Formula & Space group & System & Theory & Vacuum work function [eV] & experiment \\
\hline
tetragonal CoNiSi$_{4}$ & No. 123 & (101) surface, 9.2-Å-thick slab & BLYP & 4.54 & - \\
BaMg2 & P63/mmc & (10-10) surface, 5.7 Å film & DFT-r2SCAN & 2.37 & - \\
pyrite-type PdSb$_{2}$ & - & (001) surface, 13.1-Å-thick slab & DFT-PBE & 4.46 & - \\
3R-NbS$_{2}$ & - & free-standing 2D crystal, 3 ML & optB88-vdW & 6.36 & - \\
rhombohedral NiTe & No. 166 & free-standing 2D crystal, 3 ML & DFT-r2SCAN & 4.67 & - \\
NbPS & Immm & (001) surface, 11.9 Å film & DFT (LDA) & 5.28 & - \\
ZrPtGe2 & Pmn21 & (100) surface, 6.2 Å film & DFT-PBE & 4.35 & - \\
θ-TaN & - & (11-20) surface, 7.3-Å-thick slab & DFT-PBE & 4.07 & TaN (phase not stated): work function = 4.3 eV (film, approximate, gate metal) \\